DFT results

* the L10 TiAl(101) / 7.2 Cl atoms per nm² / L10 TiAl(101) junction, listed from the bottom up, close-packed rows parallel, the two leads aligned: r2SCAN + Landauer transport (remark: this method missed its lab check on sharp joins of pure metals; an idealized interface; may not be converged; its magnetic state is unsure; a lower structure may exist) average electron backscattering probability at the interface for incidence from the lower TiAl 73.6 %, R̄ for electrons incident from the upper TiAl 71.6 %, ballistic Landauer conductance per unit area 0.1420 ×10¹⁵ S/m²